First-principles data

At the r²SCAN level, CaRu2SiP (space group I4mm) shows a D(E) averaged from about 0.2 eV below to about 0.2 eV above E_F of 0.492 states/eV per atom, a free-carrier plasma energy averaged over all directions of 4.050 eV, a Drude plasma frequency for light polarized in the basal plane of 3.935 eV, a Drude plasma frequency for light polarized along c of 4.269 eV, an orientation-averaged ρλ product of 13.91 10⁻¹⁶ Ω m² and a bulk resistivity × MFP, basal plane of 15.45 10⁻¹⁶ Ω m². At the HSE level, Zr3Ti3Ge2As (space group P-62m) (+2% biaxial strain in the (0001) plane) shows a D(E) averaged from about 0.2 eV below to about 0.2 eV above E_F of 0.279 states/eV per atom and a mean in-plane normal stress in the tension-positive convention of 4.048 GPa. According to DFT-LDA, TiMoCo6 (space group P4/mmm) has a D(E) averaged from about 0.2 eV below to about 0.2 eV above E_F of 0.972 states/eV per atom. According to r2SCAN+rVV10, Co2Al2Si (space group P-3m1) (+2% [0001] uniaxial strain, lateral dimensions fixed) has a D(E) averaged from about 0.2 eV below to about 0.2 eV above E_F of 0.593 states/eV per atom, a ΔE vs. the undeformed cell of 4.836 meV per atom and a σ_uniaxial (tensile > 0) of 5.990 GPa. According to LDA (VWN), CdCuSb (space group F-43m) has a D(E) averaged from about 0.2 eV below to about 0.2 eV above E_F of 0.324 states/eV per atom and a mean Fermi velocity ⟨v_F⟩ of 8.726 10⁵ m/s. According to DFT-LDA, TiNbCN (space group I-4m2) has a D(E) averaged from about 0.2 eV below to about 0.2 eV above E_F of 0.376 states/eV per atom. At the GGA-PBEsol level, Cu6MgAl (space group Fm-3m) (in the unit cell of Pt6MgAl) shows a D(E) averaged from about 0.2 eV below to about 0.2 eV above E_F of 0.339 states/eV per atom. At the HSE level, Au7Si (space group Fm-3m) shows a D(E) averaged from about 0.2 eV below to about 0.2 eV above E_F of 0.270 states/eV per atom.